Calculations on the H-decorated N dangling bond at an Si–N–Si site close to the Si2N2O-on-Si(001) interface (a-Si2N2O side of interface 2, d = 3.2 Å) with HSE (remark: one site in one model; a lower structure may be missing; not checked against measurements) yield a binding energy (positive if bound) relative to interstitial H 4.5 Å into the amorphous Si2N2O (Fermi level at the VBM of Si) of 1.36 eV, a binding energy (positive if bound) relative to interstitial H 4.5 Å into the amorphous Si2N2O (Fermi level at mid-gap of Si) of 1.36 eV and a binding energy (positive if bound) relative to interstitial H 4.5 Å into the amorphous Si2N2O (Fermi level at the CBM of Si) of 1.36 eV.